Simulation summary

Task: estimate the HISS result for VSn4Te10 (P-3m1).
Answer: net spin moment 0.13 μ_B/atom